[LAK on r²SCAN geometries] non-crystalline InGaZnO₄ formed by cooling at 3 kelvin per picosecond, Ga atom (bonded to 4 O; to 5 O without the defect; 2.39 Å from the defect) at an O vacancy (charge 0; the missing O was bonded to 3 Ga; nearest metals Ga at 1.7 Å, Ga at 1.9 Å, Ga at 2.4 Å, Ga at 2.8 Å and Zn at 3.3 Å) (remark: such values missed their lab check; a learned potential made the glass): ⁷¹Ga quadrupole coupling C_Q (eQV_zz/h) = 31.4 MHz
[B3LYP-D4/C-PCM] third transition state in the aqueous cleavage of the Si-O bond of SiF3-OSi(OH)2F (a cluster model of SiO2) by HF with H3O⁺, 3 further explicit waters, etchant at 1 mol/L, its parts already together, associative path; at this point: H transfer: interatomic distance r(Si-O) for the bond to the departing group = 1.847 Å, imaginary frequency magnitude = 429 cm-1